Computed values

Crystal  Case  Functional  Remark  Cl-Si distance in the transition state (breaking bond) [Å]  Magnitude of the transition state's imaginary frequency (rigid slab) [cm-1]  Net Bader charge on the adsorbate in the transition state [e]  Zero-point correction to the forward barrier [eV]
SiHCl3(ads) → SiHCl2(ads) + Cl(ads) on Mo3Si(110) (Si termination, F precoverage 14.8 nm⁻²)  simulation cell of 1.35 nm² in the surface plane  rev-vdW-DF2  the layer has a lower arrangement that the search missed; the barrier may be too high, as the path starts above the reactants' lowest state; the surface itself rearranges; counts from the reactant's rearranged layer; the top may be too high, as its layer is in a higher form than the reactant's; may include a further rebuilding of the surface; a lower path may have been missed  2.44  57  -0.14  -0.01
SiCl4* → SiCl3* + Cl*, Ni/Si-terminated NiSi(111), 1.3 iPr-amd nm⁻² precoverage  1.54 nm² cell, iPr-amd: N,N'-diisopropylacetamidinate  rev-vdW-DF2  DFT didn't follow the whole path  2.12  93  -0.32  -0.02
reaction SiHCl3* → SiHCl2* + Cl* on Si-terminated CoSi2(111) precovered with 3.4 acac per nm²  1.49 nm² cell, acac: acetylacetonate  rev-vdW-DF2  the layer has a lower arrangement that the search missed; the barrier may be too high, as the path starts above the reactants' lowest state; counts from the reactant's rearranged layer; the top may be too high, as its layer is in a higher form than the reactant's; the barrier may be too low, as DFT didn't follow the whole path  2.65  152  -0.73  -0.07
Cl transfer from adsorbed SiCl4 to the surface, leaving adsorbed SiCl3, on Si-terminated C54-TiSi2(111) already bearing 8.8 CH3 per square nanometer  simulation cell of 1.36 nm² in the surface plane  rev-vdW-DF2  the surface itself rearranges; may include a further rebuilding of the surface; the barrier may be too low, as DFT didn't follow the whole path  3.02  20  -0.91  -0.05